Calculations on Al1 Pd6 W1 (P4/mmm, no. 123) with r²SCAN+SOC yield a μ_orb of W (spins ∥ c) of -0.064 Bohr magnetons and an orbital magnetic moment of tungsten with spins along the a axis of -0.104 Bohr magnetons. With r²SCAN+rVV10, we obtain for Cl4 Cs2 Eu1 (I4/mmm, no. 139) a depth of the other spin channel's band edge below the valence band maximum of 4.55 eV and an opposite-spin conduction band edge above the CBM of 0.05 eV.